Ru2CuAg (space group P2/m) / PET-OMAD-S (machine-learned potential) / ΔH_mix relative to RuCu (R-3m) and RuAg (R-3m): 30.40 meV per atom